HLE17 predicts that CdAt2 in P42/nmc has a mean electron mass of 0.25 m_e.
HSE06 predicts that AlBN2 in Pmn21 (ε_biax = -1.5% in the (001) plane) has a computed smallest direct gap of 6.301 eV.
MVS predicts that CuF4Mg in P21/c has a computed band gap of 1.21 eV.
r2SCAN gives IrWO4 in I41md a volume of 11.1 Å³/atom.
r2SCAN predicts that NiSiSn2Sr in I4mm has a density of states within about 0.2 eV of the Fermi level of 0.297 states/eV per atom.
r2SCAN predicts that InGa3AsSb3 in R3m (-1.5% biaxial strain in the (0001) plane) has a lowest optical phonon at the zone centre (negative if imaginary) of 32.52 cm⁻¹.
OFR2 predicts that In2IrZn in P63/mmc has a density of states within about 0.2 eV of the Fermi level of 0.227 states/eV per atom.
HSE03+SOC gives SrY3Zn2 in P4/mmm a density of states within about 0.2 eV of the Fermi level of 1.117 states/eV per atom.
HSE06 gives MnP-type palladium monosilicide in Pnma (ε_biax = -1% in the (001) plane) (remark: without LO-TO splitting) a top optical phonon of 398 cm-1.
r2SCAN predicts that ordered Sc0.2In0.8N in I-4m2 has a lowest optical phonon at the zone centre (negative if imaginary) of 77.43 cm⁻¹.
PBEsol gives BGa2InPSb3 in Cm (+2% (010) biaxial strain, out-of-plane dimension fixed) an energy relative to the unstrained cell of 8.623 meV/atom and a mean in-plane stress, positive in tension of 2.614 GPa.
PBEsol gives Br3CsIn in Imm2 (remark: without LO-TO splitting) a top optical phonon of 226 cm-1.
optB88-vdW gives Hf3IrRu2 in P4/mmm a density of states within about 0.2 eV of the Fermi level of 0.523 states/eV per atom.
GFN1-xTB (tight binding) predicts that titanium diselenide in P21/c has a lowest optical phonon at the zone centre (negative if imaginary) of 52.15 cm⁻¹.
r2SCAN gives MnCo in Pm-3m (+1.2% biaxial strain in the (110) plane) a density of states within about 0.2 eV of the Fermi level of 0.768 states/eV per atom, a mean Fermi velocity of 3.545 10⁵ m/s, a spin polarisation near the Fermi level of 82.26 %, a largest spin moment on one atom of 3.104 μB, an energy relative to the unstrained cell of 4.009 meV/atom and a mean in-plane stress, positive in tension of 4.588 GPa.
Stillinger-Weber (force field) gives ordered Cd0.5Zn0.5S0.25Se0.75 in R3m a volume of 24.3 Å³/atom.
HSE06 gives La3LuO6 in P3m1 a lattice constant a of 3.844 Å, a lattice constant c of 12.08 Å, a density of 7.387 g/cm³ and a mean distance to the nearest neighbour of 2.351 Å.
PBEsol gives YInCu in I4mm a bulk modulus of 74 GPa.
PBEsol gives Br2I4InK2Sc in P-1 a transverse speed of sound in a polycrystal of 1.197 km/s and an elastic Debye temperature of 117.9 K.
PBEsol predicts that CuRh in Pm-3m has a volume of 12.6 Å³/atom.
HSE06 predicts that ordered In0.4Ga0.6P0.4As0.6 in Imm2 (ε_biax = +1% in the (001) plane) has a lattice constant a of 4.099 Å, a lattice constant b of 4.118 Å, a lattice constant c of 28.72 Å, a density of 4.971 g/cm³, a mean distance to the nearest neighbour of 2.470 Å and a shortest distance from Ga to its first shell of neighbours of 2.421 Å.
AK13 predicts that GaMg2N4P in Pmn21 (ε_biax = +1.6% in the (001) plane) has a computed smallest direct gap of 3.425 eV.
PET-OMAD-S (machine-learned potential) predicts that AlGa2P2Sb in Cm has an energy of formation of -0.32 eV/atom.
PBEsol predicts that ordered Cd0.75Hg0.25SnS in Cm (-1% strain applied along the [001] axis) has a density of states within about 0.4 eV of the Fermi level of 0.233 states/eV per atom, an energy relative to the unstrained cell of 0.242 meV/atom and a uniaxial stress, positive in tension of -0.350 GPa.
vdW-DF-cx gives BrI2Lu in P21/m (remark: doubtful: it relaxed to a cell whose proportions differ from the given one's by over 8%) a hole mass (harmonic mean over directions) of 1.043 m_e.
HSE06 gives Ag2Mg4Pd in R-3m a computed band gap of 0.00 eV.
LDA gives germanium diselenide in R-3m (cell parameters taken from HfSe2) a density of states within about 0.2 eV of the Fermi level of 0.685 states/eV per atom and a mean Fermi velocity of 2.911 10⁵ m/s.
PET-MAD-S 1.6 (machine-learned potential) predicts that TiNbZn2 in P4/mmm has a volume of 15.4 Å³/atom.
LDA gives Al5CuRh2 in Pm a density of states within about 0.2 eV of the Fermi level of 0.274 states/eV per atom.
r2SCAN gives Ta2GaB in R3m a density of 12.36 g/cm³, a mean distance to the nearest neighbour of 2.369 Å, a lattice constant a of 3.164 Å, a lattice constant c of 20.57 Å and a mean distance from the B site to its 6 nearest neighbours of 2.220 Å.
PBEsol predicts that HfPtS8Sn2 in C2/m (ε_biax = -3% in the (100) plane) has a lowest optical phonon at the zone centre (negative if imaginary) of -70.32 cm⁻¹.
PBEsol gives Ir2ScZr in Fm-3m a density of states within about 0.2 eV of the Fermi level of 0.777 states/eV per atom and a mean Fermi velocity of 4.847 10⁵ m/s.